First-principles data

compound	symmetry	case	functional	remark	energy relative to the rutile structure [meV/atom]
MgF2	Pa-3	-	LDA	-	40.80
alpha-PbO2-type MgH$_{2}$	-	relaxed from the Pbcn phase	HSE06	doubtful: it includes the strain energy of another functional's geometry	0.52